Simulation summary

Crystal, Space group, Functional, g(E_F) [per eV per atom]
Ca2Pd4Ga3Si, P-4m2, DFT (r2SCAN), 0.51
tetragonal FeCo₂CuN, #123, DFT (r2SCAN), 0.58
hexagonal YSc₂Ga₆, #191, DFT (r2SCAN), 0.36
cubic SrMg₂, #227, DFT (r2SCAN), 0.79
tetragonal BaPd₂GaSn, #129, DFT (r2SCAN), 0.61
La2NiHfS5, Cmc21, DFT (r2SCAN), 0.064
rhombohedral Sc₄Ag₃Ga, #166, DFT (r2SCAN), 0.71
tetragonal Cu₂ZnNiTe₄, #121, r²SCAN+rVV10, 0.65
monoclinic Ba₂₀Al₅Ru₇O₄₄, #6, DFT (r2SCAN), 0.088
orthorhombic Nd₂Co₃Ge₅, #72, DFT (r2SCAN), 0.51
tetragonal Ni₃PtAl₄, #123, DFT (r2SCAN), 0.39
cubic YH₃, #225, DFT (r2SCAN), 0.068
tetragonal SmRu₂Si₂, #139, DFT (r2SCAN), 0.42
Fe4Pd3Pt, Pmma, DFT (r2SCAN), 0.68
tetragonal La₂Ni₄AlP₃, #115, DFT (r2SCAN), 0.46
cubic NiCo₄S₈, #216, DFT (r2SCAN), 0.43